Formula, Symmetry, System, Theory, Remark, Result
AsNi2GaO6, R3, -, DFT-PBEsol, -, lowest optical phonon at the zone centre (negative if imaginary) 167.2 cm⁻¹
PdSc₅Ge₄, P4/mmm, -, PBEsol+DMFT, -, largest lasting moment of a d shell in the paramagnet 0.000 μB; largest instantaneous moment of a d shell 0.742 μB; mass enhancement of the quasiparticles 1.001
CF2O3S2, P3121, -, rev-vdW-DF2, -, formation energy -1.0 eV per atom
BaAl2O4, P6322, +1.2% biaxial strain in the (0001) plane, mBJ, doubtful, hole mass (harmonic mean over directions) 3.506 m_e
CoCu, Pm-3m, -, DFT (LDA), -, density of states within about 0.2 eV of the Fermi level 0.842 states/eV per atom; mean Fermi velocity 3.323 10⁵ m/s; spin polarisation near the Fermi level -65.54 %; largest spin moment on one atom 1.453 μB
Al₂Ga₅As₃Sb₄, R3m, -, PET-OMAD-S (machine-learned potential), -, shear modulus (Hill average) 29.71 GPa; Young's modulus (Hill average) 75.31 GPa; elastic constant C11 97.35 GPa; elastic constant C12 33.00 GPa; elastic constant C13 29.31 GPa; elastic constant C33 107.8 GPa
AlCuMg₂Se₄, I4̄2m, -, SCAN, doubtful: it includes the strain energy of another functional's geometry, formation energy -1.1 eV per atom
Y4CoIrPd, P2/m, -, SevenNet-l3i5 (machine-learned potential), -, formation energy -0.6 eV per atom
β-CuCNS, P6₃mc, -4.5% [112̄0] uniaxial strain, DFT-PBEsol, -, "hole mass (harmonic mean over directions) 0.787 m_e; energy relative to the unstrained cell 4.238 meV/atom; uniaxial stress, positive in tension -1.740 GPa"
BeMg3Te4, P-4m2, -, EV93, -, hole mass (harmonic mean over directions) 0.487 m_e
CrNb₁₀, C2/m, -, DFT-PBEsol, -, volume 17 Å³ per atom
PdCuAg₂K₂S₄, Cm, -, r2SCAN+D3(BJ), doubtful: the cell's symmetry or starting geometry may have kept it from a lower structure, density of states within about 0.2 eV of the Fermi level 0.279 states/eV per atom
V4CrNi3, P4/mmm, -, rMS-RPBEl, -, density of states within about 0.2 eV of the Fermi level 1.401 states/eV per atom
Co₈Pt, I4/mmm, -, DFT (LDA), -, net magnetic moment 1.5 μB per atom
WSO6, -, sheet, DFT-r2SCAN, doubtful, work function 9.6 eV
Hg₄ZnSe₂Te₃, I4̄m2, -, Stillinger-Weber (force field), -, elastic constant C44 19.60 GPa; Poisson's ratio (Hill average) 0.343; longitudinal speed of sound in a polycrystal 3.003 km/s; transverse speed of sound in a polycrystal 1.468 km/s; elastic Debye temperature 157.5 K